Calculated properties

GaAl5P3As3 in #156, +2% biaxial strain in the (0001) plane by PBEsol+D3(BJ) => average electron effective mass 0.34 m₀
Ba2H3NO6 in #189, +1% uniaxial strain along [0001] by DFT-PBEsol => average electron effective mass 3.46 m₀
wurtzite SiC, +2.25% shear strain between [1-100] and [0001] by DFT (LDA) => average electron effective mass 0.36 m₀; vs measured: unstrained SiC (α, wurtzite, P63mc): electron mass = 0.6 m_e
ordered Ga0.5Al1.5O3 in #146, +3% shear strain between [11-20] and [1-100] by DFT-PBEsol => average electron effective mass 0.38 m₀